First-principles data

* monoclinic hafnia, S-on-O substitution adjacent to a Mg-on-Hf substitution (S_O–Mg_Hf), charge +1, spin 1/2, on the O site with 3 Hf at a mean 2.08 Å, about C1 symmetry, nucleus: O with 1 S at 1.61 Å, 2 Hf at 2.15 to 2.31 Å and 1 Mg at 2.47 Å, 1.61 Å from the atom with the most spin: PBEsol on HSE06 geometries (remark: this charge is never the stable one) isotropic ¹⁷O hyperfine coupling a -7.13 MHz, axial ¹⁷O hyperfine coupling b (A∥ = a + 2b) -18.7 MHz, quadrupole coupling eQVzz/h of ¹⁷O -8.11 MHz, net spin on the atom (in its Voronoi cell) 0.111 electrons
* hafnon (hafnium silicate), antisite Si on the Hf sublattice adjacent to a F-on-O substitution (Si_Hf–F_O), charge 0, spin 1/2, about C1 symmetry, nucleus: O with 1 Si at 1.60 Å and 1 Hf at 2.15 Å, 2.45 Å from the atom with the most spin: PBEsol on HSE06 geometries isotropic ¹⁷O hyperfine coupling a -84.8 MHz, axial ¹⁷O hyperfine coupling b (A∥ = a + 2b) -8.10 MHz, quadrupole coupling eQVzz/h of ¹⁷O 2.44 MHz, net spin on the atom (in its Voronoi cell) 0.069 electrons
* HfZrO4 (HZO) in No. 7, N-on-O substitution adjacent to an Al-on-Hf substitution (N_O–Al_Hf), polar orthorhombic phase, Hf and Zr in alternate (001) planes, charge +1, spin 1/2, on the O site with 2 Hf and 1 Zr at a mean 2.11 Å, about C1 symmetry, nucleus: O with 1 Al at 1.92 Å and 2 Zr at 2.05 to 2.14 Å, 2.66 Å from the atom with the most spin: HSE06 isotropic ¹⁷O hyperfine coupling a -5.53 MHz, axial ¹⁷O hyperfine coupling b (A∥ = a + 2b) -3.23 MHz, quadrupole coupling eQVzz/h of ¹⁷O 1.73 MHz, field-gradient asymmetry η 0.69, net spin on the atom (in its Voronoi cell) 0.018 electrons, net s spin on the atom (in its PAW sphere) 0.001 electrons
* m-zirconium dioxide, Nb-on-Zr substitution adjacent to a Ga-on-Zr substitution (Nb_Zr–Ga_Zr), charge +1, spin 1/2, about C1 symmetry, nucleus: O with 3 Zr at 2.04 to 2.18 Å, 2.94 Å from the atom with the most spin: r2SCAN on HSE06 geometries (remark: a lower, rearranged state exists; in a test radical the isotropic part was over 25% off the all-electron value) isotropic ¹⁷O hyperfine coupling a -5.35 MHz, axial ¹⁷O hyperfine coupling b (A∥ = a + 2b) -5.58 MHz
* periclase (magnesium oxide), Na-on-Mg substitution adjacent to a N-on-O substitution (Na_Mg–N_O), charge 0, spin 1, about C2v symmetry, nucleus: O with 5 Mg at 2.02 to 2.12 Å and 1 Na at 2.22 Å, 3.08 Å from the atom with the most spin, mean of 4 alike: r2SCAN on HSE06 geometries (remark: in a test radical the isotropic part was over 25% off the all-electron value) isotropic ¹⁷O hyperfine coupling a -2.17 MHz, axial ¹⁷O hyperfine coupling b (A∥ = a + 2b) -2.75 MHz
* α-aluminum oxide, H interstitial adjacent to a Hf-on-Al substitution (H_i–Hf_Al), charge -1, spin 1/2, about C1 symmetry, nucleus: O with 3 Al at 1.81 to 1.91 Å and 1 Hf at 2.09 Å, 2.09 Å from the atom with the most spin: DD-PBE0 on HSE06 geometries isotropic ¹⁷O hyperfine coupling a 1.71 MHz, axial ¹⁷O hyperfine coupling b (A∥ = a + 2b) -5.39 MHz, net spin on the atom (in its Voronoi cell) 0.060 electrons
* rutile germania in No. 136, O-site vacancy adjacent to an O-site vacancy (V_O–V_O), charge +1, spin 1/2, about C2h symmetry, nucleus: O with 3 Ge at 1.86 to 1.87 Å, 1.86 Å from the atom with the most spin, mean of 2 alike: DD-PBE0 on HSE06 geometries isotropic ¹⁷O hyperfine coupling a -45.8 MHz, axial ¹⁷O hyperfine coupling b (A∥ = a + 2b) -7.29 MHz, quadrupole coupling eQVzz/h of ¹⁷O 7.78 MHz, net spin on the atom (in its Voronoi cell) 0.045 electrons
* bixbyite yttria, H interstitial adjacent to a Si-on-Y substitution (H_i–Si_Y), charge +1, spin 1/2, on the Y site with 6 O at a mean 2.28 Å, about C1 symmetry, nucleus: O with 3 Y at 2.20 Å, 2.9 Å from the atom with the most spin: HSE06 (remark: this charge is never the stable one) isotropic ¹⁷O hyperfine coupling a -19.9 MHz, axial ¹⁷O hyperfine coupling b (A∥ = a + 2b) -4.75 MHz, quadrupole coupling eQVzz/h of ¹⁷O 0.62 MHz, field-gradient asymmetry η 0.71, net spin on the atom (in its Voronoi cell) 0.034 electrons, net s spin on the atom (in its PAW sphere) 0.002 electrons
* ZrSiO4 (zirconium silicate) in No. 141, F-on-O substitution adjacent to a F-on-O substitution (F_O–F_O), charge +1, spin 1/2, about C2 symmetry, nucleus: O with 1 Si at 1.64 Å and 2 Zr at 2.14 to 2.33 Å, 2.33 Å from the atom with the most spin, mean of 2 alike: PBEsol on HSE06 geometries (remark: this charge is never the stable one) isotropic ¹⁷O hyperfine coupling a 2.27 MHz, axial ¹⁷O hyperfine coupling b (A∥ = a + 2b) -0.46 MHz, quadrupole coupling eQVzz/h of ¹⁷O -2.65 MHz, net spin on the atom (in its Voronoi cell) 0.012 electrons
* β-gallium(III) oxide, Fe-on-Ga substitution adjacent to a C-on-O substitution (Fe_Ga–C_O), charge +1, spin 2, on the Ga site with 6 O at a mean 2.00 Å and the O site with 3 Ga at a mean 1.87 Å, about Cs symmetry, nucleus: O with 3 Ga at 1.87 to 2.09 Å and 1 Fe at 2.01 Å, 2.01 Å from the atom with the most spin: HSE06 (remark: may be spin-contaminated) isotropic ¹⁷O hyperfine coupling a -12.0 MHz, axial ¹⁷O hyperfine coupling b (A∥ = a + 2b) -3.59 MHz, quadrupole coupling eQVzz/h of ¹⁷O -2.53 MHz, field-gradient asymmetry η 0.15, net spin on the atom (in its Voronoi cell) 0.091 electrons, net s spin on the atom (in its PAW sphere) 0.006 electrons